Computed values

r²SCAN molecular dynamics predicts that the recoil ejection of SiCl from the surface of Si(111):Cl (1 Cl on each outermost Si) (one run with SiCl recoiling as a unit at an initial 8.435 eV along the outward normal, bound to the surface by 3 Si–Si bonds, its Si starting 2.06 Å below the uppermost atom, 1.15 nm² supercell at 0 K) has an attractive force drawing SiCl back to the surface after 140.08 fs of 0.35 eV/Å.